## Ir2 Sn1 U2 in P4/mbm
HSEsol results
magnetization M: 0.85 Bohr magnetons per atom

## Cu1 Ga1 Mn1 in P63/mmc
SevenNet-0 (machine-learned potential) results
elastic constant C44: 27.96 GPa
Poisson's ratio (Voigt–Reuss–Hill average): 0.302
v_L (polycrystal): 4.176 km/s
transverse wave speed c_T in a polycrystalline solid: 2.223 km/s
Debye temperature from elastic constants: 311.4 K

## Pd2 Si2 Zr1 in I4/mmm
r²SCAN results
bulk modulus B: 173 GPa

## Ba2AgGa3 in Fmmm, Hf substituting for Ba (next to 2 Ag and 10 Ga), 1 in 8
OFR2 results
electronic DOS in a window of about ±0.4 eV centered on the Fermi energy: 0.500 states/eV per atom

## S8 Sc6 Zr1 in Fm-3m, S_i[0] defect, 30-atom supercell
HSE results
electronic DOS in a window of about ±0.4 eV centered on the Fermi energy: 0.348 states/eV per atom

## zirconium molybdate (ZrMo2O8) in C2/m, Ta_Mo defect, 1/8 substitution
HLE16 results
remark: doubtful: the cells may differ in a second way, such as a distortion that only some of them made, so their differences needn't come from the stated change
calculated maximum bandgap in the neighbourhood of the Fermi energy: 1.600 eV
calculated occupied-unoccupied gap: 1.312 eV

## Y3Se2 in R-3c, (11-20) surface, 13.7 Å film
HSE results
remark: doubtful: it includes the strain energy of another functional's geometry
E_surf: 0.86 J m⁻²

## CsZnAs in C2/m, Sn substituting for As, 1 in 12
MACE-MPA-0 (machine-learned potential) results
substitution energy E_sub: 1.08 eV

## O4 Rh1 Sb1(110) surface in I41md, film 11.6 angstroms in thickness
r²SCAN results
electron affinity χ: 5.79 eV

## Al1 Ni1 Rh1 Y2 in Imm2
r²SCAN results
electronic DOS in a window of about ±0.2 eV centered on the Fermi energy: 0.718 states/eV per atom

## Au2 Ca3 Sb4 Zn2 in P-3m1, Mg_Ca defect (12-fold site), 1/9 substitution
r²SCAN results
substitution energy E_sub: 2.40 eV

## Bi2 Mg2 Sr1 in P-1
HSE results
calculated maximum bandgap in the neighbourhood of the Fermi energy: 0.513 eV
calculated occupied-unoccupied gap: 0.513 eV